First-principles data

Ca2Ir3CuSn4 in P-4m2 by r2SCAN -> hyperbolic window width 0.00 eV, avg. Im ε_inter for λ from 800 to 2500 nm 43